substitutional I at the Al site 2.1 Å below the Al/Ru-terminated RuAl(110) surface was studied in rev-vdW-DF2, where its z(I) − z(top atoms of clean surface) equals -2.06 Å, its shift of I from its lattice site equals 0.06 Å, its minimum I–Ru interatomic distance equals 2.56 Å, its minimum I–Al interatomic distance equals 3.09 Å, its atoms-in-molecules (AIM) charge of iodine equals 0.17 e and its greatest distance moved by a host atom equals 0.18 Å. Within rev-vdW-DF2, I in place of one Ni atom 3.4 Å below the ferromagnetic Ni(100) surface is found to have a z(I) − z(top atoms of clean surface) of -3.39 Å, a shift of I from its lattice site of 0.06 Å, a minimum I–Ni interatomic distance of 2.53 Å, an atoms-in-molecules (AIM) charge of iodine of 0.10 e, a change in the slab's total magnetization of -2.6 μ_B and a greatest distance moved by a host atom of 0.19 Å.